derived from perturbation theory for the dielectric response (r2SCAN) run on CaCu2SnGeTe4 in No. 1 finished: average Born effective charge of Sn = 6.23 e, refractive index for light polarised along the slowest principal axis = 4.79